- gaseous HfClBr2, name: dibromochlorohafnium: ωB97M-V//ωB97X-D3(BJ) Hf 5d share of the orbital emptied by vertical ionization 64 %, Hf 6s share of the orbital emptied by vertical ionization 28 %, share of the orbital emptied by vertical ionization that lies outside the free atoms' occupied shells 8 %, root-mean-square radius of the orbital emptied by vertical ionization 1.6 Å
- gaseous HfF(NH3), name: amminefluorohafnium: ωB97M-V//ωB97X-D3(BJ) (remark: spin-contaminated) Hf 5d share of the orbital emptied by vertical ionization 85 %, Hf 6s share of the orbital emptied by vertical ionization 7 %, share of the orbital emptied by vertical ionization that lies outside the free atoms' occupied shells 8 %, root-mean-square radius of the orbital emptied by vertical ionization 1.5 Å